Computed values

[DFT-HSE06] diamond cubic Si (Fd-3m), interstitial C next to interstitial H, charge 0, spin 1/2, about C1 symmetry, nucleus: Si with 4 Si at 2.33 to 2.36 Å, 3.69 Å from the atom with the most spin: net unpaired spin inside the atomic Voronoi polyhedron = 0.030 electrons, s-orbital spin population in the atom's PAW sphere = 0.003 electrons, Np↑ − Np↓ in the atom's PAW sphere = 0.008 electrons, atomic d spin population ρd (PAW sphere) = 0.001 electrons